Computed values

Formula, Symmetry, Case, Theory, Remark, Lowest optical-branch frequency at the BZ center (negative for an imaginary mode) [1/cm]
Mn3FeNi2, P4/mmm, -, MACE-MPA-0 (machine-learned potential), -, 132.2
ZnPd4La, F-43m, -, SevenNet-0 (machine-learned potential), -, -33.65
B20 FeSi, -, P = 12 GPa, PET-OMat-S (machine-learned potential), -, 221.3
ordered Cd0.5Mg0.5O, I-42d, -, SevenNet-0 (machine-learned potential), -, 100.4
CoGdC2, Cc, -, SevenNet-l3i5 (machine-learned potential), -, 85.26
LaSF, P4/nmm, -0.5% biaxial strain in the (001) plane, DFT (PBEsol), -, 90.20
ordered PtSe1.2Te0.8, P-3m1, -, rVV10, -, 20.17
ordered Ga0.2Al0.8P0.8Sb0.2, R3m, -, PET-OMAD-S (machine-learned potential), -, 41.69
Mo5Co4Nb, P4/mmm, -, PET-OMat-S (machine-learned potential), doubtful: it relaxed to a cell whose proportions differ from the given one's by over 8%, 59.50
Hf6IrCo, I4/mmm, -, MACE-MPA-0 (machine-learned potential), -, 52.69
Ru7Si2O12, C2/c, -, DFT (PBEsol), -, 12.99
CdScCsCl6, P312, -, MACE-MPA-0 (machine-learned potential), -, 43.01
Ga4GeSb2Se, I-42m, -, DFT (PBEsol), -, 54.65
Ag5Pt3, Cmmm, -, EAM (force field), -, 63.81
In5Ga3As8, C2/m, -, SevenNet-0 (machine-learned potential), -, 39.47
TiMo2WSe8, P3m1, -, rVV10, -, 14.23
Li2GeBr4, I4/mmm, -, PET-MAD-S 1.6 (machine-learned potential), -, -166.1
Cr5Mo4Fe, P4/mmm, -, SevenNet-l3i5 (machine-learned potential), -, 63.01
C4HClN2S2, P2_1/c, -, r2SCAN+D3(BJ), -, 24.82
EuMg2Ge2, I4/mmm, -, PET-OMat-S (machine-learned potential), -, 79.18
Sn3Fe2Mn, Cmmm, -, PET-OMat-S (machine-learned potential), -, 87.59
AlVCr, I4mm, -, MACE-MPA-0 (machine-learned potential), -, 190.8
TaLiSe2, P6_3/mmc, using the LiTaS2 cell parameters, optB88-vdW, -, 58.36
Al6In2Mn, P-62c, -, SevenNet-l3i5 (machine-learned potential), -, 26.34